DFT results

Crystal; Symmetry; Theory; Result
F6Na3NbO; P2_12_12_1; r²SCAN shifted to the HSE06 gap; "refractive index at long wavelengths 1.54; electronic permittivity 2.39; refractive index at 589 nm 1.56; birefringence at long wavelengths 0.100; birefringence at 589 nm 0.108; Abbe number 54"
PdSeICl; P-1; r²SCAN+rVV10 shifted to the HSE06 gap; "calculated onset above band gap 0.47 eV; onset of direct absorption at 10 per μm 2.02 eV; direct absorption at 589 nm 18 per μm; efficiency of an ideal solar cell 0.5 μm thick by direct absorption 20.3 %"
ZrTi5Rh6; Cmmm; DFT-r2SCAN; "mean Bader charge (Zr) 1.59 e; mean Bader charge (Ti) 1.40 e; mean Bader charge (Rh) -1.43 e"
Ir2Rh6Zn; C2/m; DFT-r2SCAN; "nearest neighbours (Rh–Ir) 2.66 Å; nearest neighbours (Rh–Zn) 2.66 Å"